In at infinite dilution in Zr4YN6 [Cmcm] was studied in r2SCAN, where its ΔH_sol(In on Y site) equals 1.74 eV, its E_sol(In_Y) at the solubility limit equals 1.74 eV and its volume change per In atom substituting for Y equals -1.6 Å3.